Computed values

At the ωB97X-D3(BJ) level, gaseous MoCl(CO)⁻ (quintet, anion of: carbonylchloromolybdenum) shows a Mo–Cl separation of 2.447 Å, a Mo–C separation of 1.954 Å and a C–Mo–Cl valence angle of 180 degrees.
At the transition-state theory on optB88-vdW//r²SCAN+rVV10 level, dicarbonyl(cyclopentadienyl)cobalt adsorbed on methylated a-SiO2 representing SiOCH, with surface densities of 2.8 nm⁻² for Si-CH3 and 1.4 nm⁻² for OH (1.45 nm² supercell, gas pressure 10 Pa) (remark: not checked against measurements; one patch of a glass that a learned potential made; the slab may have a lower form) shows a log10(θ) at adsorption-desorption equilibrium for the intact molecule, 250 °C, reactions ignored of -5.4.
At the r²SCAN+rVV10 level, one CH4 molecule on free-standing monolayer h-BN with a triangular nine-atom hole (six B and three N) whose 9 rim atoms each carry one H (at the penetration transition state) shows a pore expansion (mean in-plane displacement of the nearest atoms away from the guest) of 0.07 Å, a maximum displacement d_max of any atom in the sheet of 0.28 Å, a distortion energy of the sheet of 0.06 eV and a total magnetic moment μ_tot (spin contribution) of 0.00 μB.
According to r²SCAN with spin–orbit coupling, La3Sn7 in Cmmm (r2SCAN structure, axes a < c < b) has a ⟨v_F⟩ of 5.66 ×10⁵ m/s.
At the HSE06 on r²SCAN geometries level, a Zn atom (bonded to 5 O; 3.44 Å from the defect) at interstitial H (charge -1; as H on metal; nearest metals Zn at 1.7 Å, Ga at 1.9 Å, In at 3.0 Å, In at 3.3 Å and Zn at 3.4 Å) in amorphous InGaZnO4 (remark: such values missed their lab check; a learned potential made the glass; usually not the lowest form at this charge) shows a ⁶⁷Zn NMR quadrupolar coupling parameter C_Q of 21.8 MHz.
According to PBEsol, substitutional Al solute on the Ru site at the core of a basal-slip ⟨a⟩ edge dislocation in hexagonal ruthenium (Ru) in P63/mmc (dislocation with 1/3⟨11-20⟩ Burgers vector on the (0001) slip plane, line parallel to ⟨1-100⟩, supercell length 9.3 Å per defect along the line) has a shortest interatomic distance to Al in the bulk crystal of 2.66 Å and a Löwdin charge of Al in the bulk of -0.50 e.
At the harmonic transition-state theory on optB88-vdW//rev-vdW-DF2 level, CH_ads + O_ads → OH_ads + C_ads on the (111) surface of platinum (remark: the same calculation in rev-vdW-DF2 missed its lab check on barriers) shows a log10 of the site-normalized forward rate constant in s⁻¹ at unit coverages, 200 °C of -7.1, a log10 of the site-normalized forward rate constant in s⁻¹ at unit coverages, 300 °C of -3.5, a log10 of the site-normalized forward rate constant in s⁻¹ at unit coverages, 400 °C of -1.0 and a log10 of the reverse reaction rate per site in s⁻¹ at unit coverages and 300 °C of 0.7.
According to DD-r²SCAN, the boron–fluorine complex (B_{Ge}–F_{i}) in diamond-cubic germanium in Fd-3m (global-minimum configuration found for each charge state) (remark: the pair may not be bound) has a (2-/0) level relative to the valence band maximum of 0.56 eV, a ∂(ε(0/-2) − E_VBM)/∂P of -34 meV/GPa and a linear pressure coefficient of E_CBM − ε(0/-2) of 83 meV/GPa.
According to PBE0-D3(BJ), the gas-phase reaction HfCl3(OEt) → HfCl2(OEt) + Cl (remark: not checked against measurements) has a bond dissociation enthalpy (BDE) at 298 K of 505.8 kJ/mol and an entropy change of the reaction at 298 K and 1 bar of 148 J/(mol K).
At the ωB97M-V//ωB97X-D3(BJ) level, the gas-phase dissociative ionization e⁻ + Zr(NH2)(NMe2)2 → Zr(NH2)(NMe2) + NMe2⁺ + 2 e⁻ (remark: not checked against measurements; a ground state's spin is unsure; spin-contaminated; the ion is taken intact, though it has a lower isomer) shows a 0 K thermochemical limit for the reaction of 12.75 eV.
According to rev-vdW-DF2, CH3O* dissociation to HCHO* + H* at the (0001) surface of cobalt (remark: not checked against measurements) has a reaction energy E_rxn, non-interacting separate adsorbates of 0.34 eV.
According to r²SCAN+rVV10, the reaction N-H* + MoO2Cl2 → N-MoO2Cl* + HCl at a full inhibitor layer of acetic acid (bound by AcOH + NH2* → C2H3O2* + NH3; 4.3 per nm²), less one molecule per cell, on amorphous Si3N4 with 4.3 NH2 and 4.3 NH per nm² (1.16 nm² cell) (remark: not checked against measurements; its edge-sharing tetrahedra may be unusually reactive; one patch of a glass that a learned potential made; the slab has a lower form) has an energy of the transition state with respect to the separated reactants of -0.16 eV, a ΔE‡ (from the adsorbed state) of 1.16 eV, a reaction energy from the separated reactants to the adsorbed products of -0.50 eV and an overall reaction energy, separated reactants to separated products of -0.07 eV.